Calculations on barium-doped tetragonal HfO2 (space group P42/nmc) with Ba on 3.12% of its cation sites and compensating vacancies on 1.56% of its O sites (coherent with the (111) plane of the polar phase at -1% biaxial strain, in its own most stable orientation, one SQS supercell (Hf31BaO63)) with DFT-r2SCAN (remark: not checked against measurements; the tetragonal cell is distorted, and is tetragonal only on average) yield an average high-frequency dielectric constant ε_∞ of 4.73.
With r2SCAN+rVV10, we obtain for P21/c HfO2 with 3.12% of the cations replaced by Sr, charge-balanced by O vacancies at 1.56% site concentration (coherent with the (111) plane of the polar phase at -2% biaxial strain, in its own most stable orientation, one SQS supercell (Hf31SrO63)) (remark: not checked against measurements; the monoclinic phase is strongly distorted) a mean static dielectric constant at fixed strain of 22.0, a static permittivity normal to the film at fixed strain, with its long axis at about 55° to the film's normal, its twofold axis at about 55° to the film's normal and the normal within its acute angle of 21.9, an average high-frequency dielectric constant ε_∞ of 4.53, a minimum principal value of the static relative permittivity tensor at fixed strain of 16.0, a second-largest principal static permittivity at constant strain of 21.8 and a greatest principal value of the static relative permittivity tensor at zero strain change of 28.4.
With DFT-PBEsol, we obtain for the band of the N-C stretch of CH2 bonded to C and N (mixed with the N-C stretch of CH3 bonded to N; skeletal bend at Hf bonded to three N and Si; the higher in wavenumber of 2 such; 3 modes per cell) at the reacting site after the step Si-H* + Hf(NEtMe)4 → Si-Hf(NEtMe)3* + HNEtMe on Si(100)-(2×1), with one H on each dimer atom (1.2 nm² cell) (remark: the product may have lower forms) an average interatomic distance in the bonds that stretch of 1.449 Å.
With rev-vdW-DF2//r2SCAN+rVV10, we obtain for the reaction Zn* + 2 F* + 2 Al(CH3)3(g) → Zn vacancy + Zn(CH3)2(g) + 2 AlF(CH3)2(g) at a top Zn atom (originally bonded to 4 F and 1 O) on fluorinated ZnO(10-10) in the wurtzite structure, 11.9×10¹⁴ F/cm² (A = 1.34 nm² per surface cell) (remark: r2SCAN+rVV10 missed its lab check on which materials etch; the surface is metastable, as it has a lower form) an energy change of the overall reaction per etched atom of -0.31 eV.
With harmonic transition-state theory on r2SCAN+rVV10//rev-vdW-DF2, we obtain for the reaction Ir(cyclo[CCH2CH2CHCHCH2CH2CH])(Cp)* → Ir(Cp)* + cyclo[CCH2CH2CHCHCH2CH2CH]* on Ir(111) (remark: the same calculation in rev-vdW-DF2 missed its lab check on barriers; no saddle was found on the path) a log10 of the forward rate constant in s⁻¹ at 200 °C of -1.0, a log10 of the forward rate constant in s⁻¹ at 300 °C of 1.8, a log10 of the forward rate constant in s⁻¹ at 400 °C of 3.7 and a base-10 logarithm of the per-site reverse rate constant in s⁻¹ at 300 °C and unit coverages of 0.9.
Calculations on the etch step (*O)2SiF2 + HF(g) → (*O)SiF3 + *OH (HF breaking the Si-O back bond, with a neighbouring group of the surface as the proton's relay; once the site has reacted with 1 HF) on amorphous SiO2 with an OH coverage of 4.1 nm⁻² (one Si at the site coordinated before the step to F at 1.57 and 1.58 Å and O at 1.59 and 1.61 Å, 1.45 nm² simulation cell) with r2SCAN+rVV10 (remark: this method missed its lab check on barriers; a lower path may exist; one patch of a glass that a learned potential made; one site of one small amorphous model; the surface is metastable, as it has a lower form) yield an intrinsic barrier from the adsorbed state of 2.00 eV, a transition state energy with respect to the separated reactants of 1.33 eV and an activation barrier in the reverse direction of 1.82 eV.
With optB88-vdW//rev-vdW-DF2, we obtain for CH3CNC* → CH2CNC* + H* on Ru(10-15) (remark: not checked against measurements) a reaction energy at infinite separation of the adsorbed species of -0.03 eV.
Calculations on the reaction Hf(NMe2)4 → C8H23HfN4* + H* (by C-H scission; Hf(NMe2)4 = tetrakis(dimethylamido)hafnium) at a full inhibitor layer of butanethiol (bound by BuSH → C4H9S* + ½ H2; 6.1 per nm²) on clean Cu(111) (in-plane cell area 1.48 nm², pressure of the gas 10 Pa) with transition-state theory on optB88-vdW//r2SCAN+rVV10 (remark: not checked against measurements; a surface atom is drawn up, over an unknown barrier; from a constrained structure, not a true saddle; the final products' energy is unknown; with estimated vibrations) yield a common logarithm of the net per-site reaction rate in s⁻¹ at 150 °C, competition from other reactions ignored of -41.6, a common logarithm of the net per-site reaction rate in s⁻¹ at 250 °C, competition from other reactions ignored of -34.7 and a common logarithm of the net per-site reaction rate in s⁻¹ at 350 °C, competition from other reactions ignored of -29.9.
With PBEsol on HSE06 geometries, we obtain for copper substituting for hafnium (Cu_Hf) in monoclinic hafnium(IV) oxide (charge -2, spin 1/2, about C1 symmetry, nucleus: O with 1 Cu at 1.93 Å and 2 Hf at 2.01 to 2.08 Å, 1.93 Å from the atom with the most spin) an isotropic hyperfine interaction with the oxygen-17 nucleus of -43.6 MHz, a ¹⁷O dipolar hyperfine coupling T (A∥ = a_iso + 2T) of -15.8 MHz, a ¹⁷O quadrupole coupling constant of -2.75 MHz and a spin-up minus spin-down electron count in the atom's Voronoi cell of 0.098 electrons.
With DFT-HSE06, we obtain for Fe on W's site beside a vacancy of Se in free-standing monolayer 2H-WSe2 (remark: such values missed their lab check) a (+1/0) thermodynamic transition level above the valence band edge of 0.10 eV, a (+1/0) thermodynamic transition level below the conduction band edge of 1.97 eV, a (+1/0) charge transition level relative to the vacuum level of -5.37 eV, a (0/-1) thermodynamic transition level above the valence band edge of 1.17 eV, a (0/-1) thermodynamic transition level below the conduction band edge of 0.91 eV and a (0/-1) charge transition level relative to the vacuum level of -4.31 eV.
With DFT-r2SCAN, we obtain for an O atom (bonded to 2 Ga and 1 Zn; 3.14 Å from the defect) at interstitial H (charge -1; as a hydroxyl; nearest metals Ga at 2.4 Å, Zn at 2.5 Å, Zn at 2.5 Å, Zn at 2.6 Å and Zn at 3.0 Å) in amorphous Ga-Zn mixed oxide with a molar Ga-to-Zn ratio of 1:2 (remark: such values missed their lab check; a learned potential made the glass; it may ionize in a larger cell; metals trap two of the electrons, and in HSE06 such forms are almost never as stable as charge +1) a ¹⁷O C_Q of 5.36 MHz and an asymmetry parameter η of the electric field gradient tensor of 0.46.
With DFT-r2SCAN, we obtain for an O atom (bonded to 2 In, 1 Ga and 1 Zn; to 2 In and 1 Ga without the defect; 2.56 Å from the defect) at interstitial H (charge -1; as H on metal; nearest metals Ga at 1.6 Å, Ga at 2.1 Å, Zn at 3.3 Å, In at 3.3 Å and Ga at 3.3 Å) in amorphous-phase InGaZnO4 (remark: not checked against measurements; a learned potential made the glass; usually not the lowest form at this charge; without the cell's charged background, about 0.2 eV higher per unit of positive charge; with the core hole its sign may differ) an initial-state O 1s core-level shift (CLS) from the mean O binding energy in the defect-free film of -0.06 eV and an initial-state ΔBE(O 1s) vs. the same atom without the defect of -0.28 eV.
With DD-r2SCAN, we obtain for nitrogen substituting for oxygen neighboring nitrogen substituting for oxygen (N_O–N_O) in cubic diindium trioxide (minimum-energy configuration at every charge state) (remark: not checked against measurements) a defect relaxation volume in charge state +2 at E_F = E_VBM of 7.3 Å³ and a V_rel (q = +2, E_F = CBM) of 18.6 Å³.
With rev-vdW-DF2, we obtain for substitutional Al at a top-layer Si site of the Si-terminated CoSi2(111) surface a vertical position of Al above the clean surface's outermost atoms of 0.16 Å, a deviation of the aluminum atom from the regular lattice position of 0.16 Å, an Al–Co nearest-neighbour distance of 2.38 Å, an Al–Si nearest-neighbour distance of 2.70 Å, a Bader charge on Al of 1.39 e and a largest shift in a host atom's position of 0.05 Å.
Calculations on an As atom (bonded to 1 As at 2.52 Å, 1 Ga at 2.53 Å and 1 In at 2.63 Å; 1.0 Å into the In0.5Ga0.5As from the interface) in a stack of Al2O3 on arsenic-terminated (001) In0.5Ga0.5As with HSE06 ΔSCF (remark: atoms' shifts narrowly missed their lab check; one small model of the interface; the alloy is an ordered stand-in) yield an E_B − ⟨E_B⟩ for As 3d (average taken inside the In0.5Ga0.5As) of 0.29 eV.
With rev-vdW-DF2//r2SCAN+rVV10, we obtain for (cyclopentadienyl)trimethoxohafnium adsorbed on pristine TiN(100) (slab cell with a surface area of 1.16 nm²) (remark: not checked against measurements; crowded by its periodic images) an adsorption energy for molecular (undissociated) adsorption, negative if favourable of -2.88 eV.
With B3LYP-D4/C-PCM with no outer waters, we obtain for the water-solvated [Si(C3H5O3)(OH)3] complex (tetrahedral, singlet, ligand bound by 1 alcohol O, protonated at carboxyl O; ligand, in any protonation state: L-lactate) a bond length from Si to the ligand's alcohol O of 1.634 Å, a shortest bond distance r(Si–OH) of 1.632 Å and a length of the longest silicon–hydroxide bond of 1.637 Å.
Calculations on the reaction [TaF5(H2O)2] + F⁻ ⇌ [TaF6]⁻ + 2 H2O in aqueous solution with ωB97M-V/SMD//B3LYP-D4 with 12 explicit outer waters (remark: this method missed its lab check; the method's mean absolute error on like measurements is 1.8 log units) yield a log K for binding at 25 °C of 5.5 and a standard free energy of reaction (ΔG°_r, 25 °C) of -31.2 kJ/mol.
With DFT-r2SCAN, we obtain for an In atom (neighbours O at 2.14, 2.16, 2.16, 2.23 and 2.27 Å; H at 1.92 Å; nearest metal Zn at 3.08 Å; 1.92 Å from the defect) at an O vacancy holding one H (charge -1; as H on metal; the missing O was bonded to 2 In and 2 Zn; nearest metals Zn at 2.0 Å, In at 2.1 Å, In at 2.3 Å, Zn at 2.4 Å and Ga at 2.7 Å) in amorphous InGaZnO_x (In/Ga/Zn molar ratio 2/1/2) (remark: not checked against measurements; a learned potential made the glass; it may ionize in a larger cell; metals trap two of the electrons, and in HSE06 such forms are almost never as stable as charge +1; without the cell's charged background, about 0.2 eV higher per unit of positive charge; with the core hole its sign may differ) an initial-state In 1s core-level shift (CLS) from the mean In binding energy in the defect-free film of 0.35 eV and an initial-state ΔBE(In 1s) vs. the same atom without the defect of 0.34 eV.
With r2SCAN + Landauer transport, we obtain for the Σ43 (335)[1-10] symmetric tilt grain boundary in fcc Au (remark: this method missed its lab check; a lower structure may exist) an area-normalized resistance of 0.200 fΩ m², a mean probability of electron backscattering at the interface of 14.6 % and a Landauer–Büttiker conductance per unit area of 0.7323 ×10¹⁵ S/m².
Calculations on an H atom (of a hydroxyl; nearest O at 1.000 and 1.63 Å; its O has In at 2.21 Å (which has 6 O), In at 2.25 Å (5 O), In at 2.37 Å (6 O)) at interstitial H (charge +1; as a hydroxyl; nearest metals Zn at 2.3 Å, In at 2.6 Å, In at 2.7 Å, In at 2.8 Å and In at 2.9 Å) in amorphous InGaZnO_x (In/Ga/Zn molar ratio 5/1/3) with DFT-r2SCAN (remark: such values missed their lab check, which had only other elements; a learned potential made the glass) yield a ²H C_Q of 0.193 MHz and an asymmetry parameter η of the electric field gradient tensor of 0.05.
With DFT-r2SCAN, we obtain for a Ga atom (bonded to 4 O; 2.60 Å from the defect) at interstitial H (charge +1; as a hydroxyl; nearest metals Ga at 2.4 Å, Ga at 2.5 Å, Ga at 2.6 Å, Ga at 2.6 Å and In at 2.7 Å) in amorphous InGaZnO_x (In/Ga/Zn molar ratio 1/4/1) (remark: such values missed their lab check; a learned potential made the glass) a nuclear quadrupole coupling constant C_Q of ⁷¹Ga of 19.3 MHz and an asymmetry parameter η of the electric field gradient tensor of 0.86.
With DFT-HSE06, we obtain for Be-doped polar orthorhombic ZrO2 (Pca2₁) with Be on 9.38% of cation sites and charge-compensating vacancies on 4.69% of O sites (zero external stress, random alloy modelled by one Zr29Be3O61 SQS) (remark: not checked against measurements; a more distorted form of the stress-free polar phase is lower) a theoretical band-gap energy (counting any defect levels) of 5.34 eV.
With r2SCAN+rVV10, we obtain for La/Al co-substituted Sr2TiO4 (Ruddlesden-Popper phase, 2 La replacing Sr and 2 Al replacing Ti in 4 f.u.) (lowest arrangement found, stress-free, space group Pmma, the ideal Ruddlesden-Popper cell's axes a ≤ b) (remark: this method missed its lab check) a soft-mode frequency along the a axis of 126 cm^-1, a soft-mode frequency ω_s in the b direction of 126 cm^-1, a soft-mode frequency ω_s in the c direction of 137 cm^-1, an a-axis soft-mode contribution normalized to the a-axis ionic dielectric constant of 0.11, a soft-mode fraction of the ionic dielectric tensor component ε_ion,bb of 0.11 and a ratio of the soft-mode dielectric strength to the ionic permittivity along c of 0.15.
With PBEsol on r2SCAN+rVV10 geometries, we obtain for a free-standing (101) film of 10 cation layers cut from polar orthorhombic (Pca21) ZrO2 (polar axis c, bare, faces named by its polarization as cut) (remark: not checked against measurements; the film left that phase as it relaxed, and what it became depends on the search) a slab energy in excess of the bulk crystal divided by the total area of both surfaces of 1.546 J/m2, a relative energy with the bulk monoclinic (P21/c) phase set to zero of 410.1 meV per cation and an E_vac at the face with positive polarisation charge referenced to E_vac at the face with negative polarisation charge of -0.01 eV.
With PBE0-D3(BJ)//ωB97X-D3(BJ), we obtain for the gas-phase dissociative ionization e⁻ + Nb(NtBu)(OH)3 → Nb(OH)3⁺ + NtBu + 2 e⁻ (remark: not checked against measurements) a thermochemical threshold at 0 K of 11.85 eV.
Calculations on oxygen vacancy (V_O) in the vicinity of the Si4O5N2/Si(001) interface (0.3 Å into the amorphous Si4O5N2 from interface 1, total charge 0, reaction: Si-Si + HCl → Si-Cl + H-Si) with HSE06 + transition-state theory with a kT/h prefactor (remark: one path at one site in one model; not checked against measurements) yield a base-10 logarithm of the zero-point-corrected forward rate in s⁻¹ at 125 °C of -8.6, a base-10 logarithm of the zero-point-corrected forward rate in s⁻¹ at 400 °C of 0.4, a base-10 logarithm of the reverse rate constant (s⁻¹) including zero-point energy at 125 °C of -7.6 and a base-10 logarithm of the reverse rate constant (s⁻¹) including zero-point energy at 400 °C of 1.0.
With scalar-relativistic CCSD(T), we obtain for a pair of neutral H and Hg atoms in vacuum (lowest potential curve found, separated-atom asymptote set to zero) (remark: not checked against measurements) an interatomic potential at 0.07 Å of 8613.1 eV, an interatomic potential at 0.1 Å of 4899.4 eV, an interatomic potential at 0.125 Å of 3343.6 eV, an interatomic potential at 0.15 Å of 2383.2 eV, an interatomic potential at 0.2 Å of 1323.5 eV and an interatomic potential at 0.25 Å of 812.8 eV.
With r2SCAN ΔSCF on r2SCAN+rVV10 geometries, we obtain for a Mo atom (bonded to 6 F) of intact adsorbed MoF6 on clean Mo(110) (θ = 0.89 nm⁻²) (remark: its lab check passed, but had no case like this; at best metastable, as a reacted form is lower; about the mean of a spin-split line; less sure for a transition metal in a compound) a BE(Mo 3d5/2) relative to the Fermi edge with single-line experimental calibration of 229.88 eV, a Mo 3d5/2 CLS relative to the substrate component of 1.98 eV, an initial-state part of BE(Mo 3d5/2) − BE(substrate Mo 3d5/2) of 2.24 eV and a core-hole screening contribution to the Mo 3d5/2 BE shift relative to the substrate signal of -0.26 eV.
Calculations on wurtzite AlN alloyed with Mg and Ta at 16.7% and 8.33% of the cation sites, respectively (zero external stress, random alloy modelled by one Al36Mg8Ta4N48 SQS) with DFT-HSE06 (remark: the same calculation in r2SCAN+rVV10 missed its lab check) yield a piezoelectric coupling coefficient k_t^2 of 11.3 %.
Calculations on PO adsorbed on NiAl(110) exposing both Al and Ni atoms with r2SCAN+rVV10//rev-vdW-DF2 (remark: the same calculation in rev-vdW-DF2 missed its lab check) yield a formation energy referenced to gas-phase H2O, PH3 and H2 of -1.02 eV.
With DFT (LDA), we obtain for perovskite SrTiO3 with 1 Hf for Ti in 4 formula units ((001) film at +2% biaxial strain, space group P1) (remark: not checked against measurements; for one orientation of the dopants) a strain energy E_strain relative to the zero-stress cell of 50.9 meV per formula unit and a mean in-plane stress (positive for tension) of 5.0 GPa.